Simulation summary

Task: estimate the r2SCAN result for an O atom (neighbours Ga at 1.85 Å (which has 3 O), Zn at 1.92 Å (5 O), In at 2.14 Å (5 O), Zn at 2.16 Å (4 O); 2.58 Å from the defect) at an O vacancy (charge +1; the missing O was bonded to 1 In, 1 Ga and 2 Zn; nearest metals Ga at 1.8 Å, Zn at 2.1 Å, Zn at 2.1 Å, In at 2.7 Å and In at 3.2 Å) in amorphous InGaZnO₄ (a-InGaZnO₄) (remark: a learned potential made the glass; this form is never the stable one in HSE06).
Answer: atomic s spin population ρ_s in the PAW sphere 0.005 electrons and on-site p spin magnetisation within the PAW radius 0.043 electrons